First-principles data

Crystal  System  Method  Remark  Result
amorphous InGaZnO4 (cooled at 3 K/ps)  O atom (bonded to 2 In and 2 Zn; to 2 In and 1 Zn without the defect; 2.98 Å from the defect) at an O vacancy holding one H (charge -1; as H on metal; the missing O was bonded to 1 In, 1 Ga and 2 Zn; nearest metals Ga at 1.2 Å, Ga at 1.7 Å, Ga at 2.8 Å, Zn at 3.0 Å and In at 3.3 Å)  LAK on r2SCAN geometries  such values missed their lab check; a learned potential made the glass; it may ionize in a larger cell; metals trap two of the electrons, and in HSE06 such forms are almost never as stable as charge +1  quadrupole coupling C_Q of ¹⁷O 2.53 MHz
amorphous In-Ga-Zn oxide (In:Ga:Zn = 1:1:2)  O atom (bonded to 1 In and 3 Zn at 1.92 to 2.29 Å) (the lower in coupling of 2 such), defect-free, quenched sample 6  r2SCAN meta-GGA  such values missed their lab check; a learned potential made the glass; the sign means little, as η is near 1  quadrupole coupling C_Q of ¹⁷O -2.06 MHz; field-gradient asymmetry η 1
amorphous In-Ga-Zn oxide (In:Ga:Zn = 3:1:2)  O atom (bonded to 2 In and 1 Ga at 1.85 to 2.07 Å), defect-free, quenched sample 1  HSE06 on r2SCAN geometries  such values missed their lab check; a learned potential made the glass  quadrupole coupling C_Q of ¹⁷O 3.31 MHz
amorphous indium gallium zinc oxide with an atomic ratio of In:Ga:Zn = 1:3:2  O atom (bonded to 2 Ga and 1 Zn; 3.26 Å from the defect) at interstitial H (charge -1; as H on metal; nearest metals Zn at 1.7 Å, In at 1.8 Å, Ga at 2.8 Å, In at 3.2 Å and Zn at 3.2 Å)  HSE06 on r2SCAN geometries  such values missed their lab check; a learned potential made the glass; the structure isn't a minimum in HSE06; usually not the lowest form at this charge  quadrupole coupling C_Q of ¹⁷O 4.66 MHz
Ga2O3 in the amorphous phase  O atom (bonded to 3 Ga at 1.81 to 1.97 Å), defect-free, quenched sample 4  HSE06 on r2SCAN geometries  such values missed their lab check; a learned potential made the glass  quadrupole coupling C_Q of ¹⁷O 5.73 MHz